Simulation summary

formula  space group  theory  result
C₂H₄N₄S  P2₁/c  r2SCAN+rVV10  distance to the next valence band 0.00 eV
silver vanadium fluoride AgV₂F₁₂  P1̄  r2SCAN+rVV10 shifted to the HSE06 gap  onset of direct absorption at 1 per μm 3.19 eV; calculated onset above band gap 0.17 eV; onset of direct absorption at 10 per μm 4.03 eV; direct absorption at 589 nm 0.00 per μm; efficiency of an ideal solar cell 0.5 μm thick by direct absorption 0.7 %
scandium monogermanide (ScGe)  Pnma  r2SCAN  reflectance (450 nm) 42 %; reflectance (550 nm) 45 %; reflectance (633 nm) 43 %; reflectance (650 nm) 43 %
cesium potassium iridium oxide CsK₂IrO₂  Pnnm  r2SCAN+rVV10  electron density of states mass 18 m_e; effective density of conduction states at 300 K 1.9e+21 per cm³; distance to the next conduction band of its spin 0.00 eV; hole mass 43 m_e; hole density of states mass 25 m_e; effective density of valence states at 300 K 3.2e+21 per cm³
C₁₀H₂₄Ga₂I₆P₂  P1̄  r2SCAN+rVV10 shifted to the HSE06 gap  refractive index at long wavelengths 1.86; electronic permittivity 3.46; refractive index at 589 nm 1.91; birefringence at long wavelengths 0.097; birefringence at 589 nm 0.112; Abbe number 24
yttrium cobalt carbide YCoC₂  Cmcm  r2SCAN  mean Bader charge (Y) 1.80 e; mean Bader charge (Co) 0.18 e; mean Bader charge (C) -0.99 e
fibrous red elemental phosphorus  -  r2SCAN+rVV10  electron mass (at 29° from the normal to the ac plane) 0.55 m_e; electron mass (at 32° from the normal to the bc plane) 1.7 m_e; electron mass (at 35° from c) 5.2 m_e
intermetallic Zr₃ZnIn₂  P4/mmm  r2SCAN  formation energy -0.38 eV/atom